DFT results

Within DD-PBE0 on HSE06 geometries, a technetium substitutional on silicon in 4H-SiC (4H polytype, charge 0, spin 1/2, on the quasi-cubic site of Si, about C1 symmetry, nucleus: Si with 4 C at 1.88 to 1.90 Å, 3.04 Å from the atom with the most spin) (remark: the isotropic part lacks core polarization) is found to have a ²⁹Si isotropic hf coupling (Axx + Ayy + Azz)/3 of -20.9 MHz and an axial spin-dipolar term b of the ²⁹Si A-tensor (A∥ = a_iso + 2b) of -1.84 MHz.